{"compound": "K3Ga2As2", "space_group": "Immm", "method": "r²SCAN", "formation enthalpy [eV per atom]": -0.55}
{"compound": "AgMnAs2O7", "space_group": "C2", "method": "r2SCAN+U", "elastic shear modulus [GPa]": 21, "Young's modulus (Y) [GPa]": 58}
{"compound": "K2WSe4 (potassium tetraselenotungstate)", "space_group": "Pnma", "method": "HSE06", "calculated bandgap [eV]": 1.82}
{"compound": "Al2CTe", "space_group": "I-42d", "method": "r²SCAN", "density [g cm⁻³]": 4.31, "E_compound − E_competing phases [meV/atom]": 103, "cohesion energy [eV per atom]": 4.53}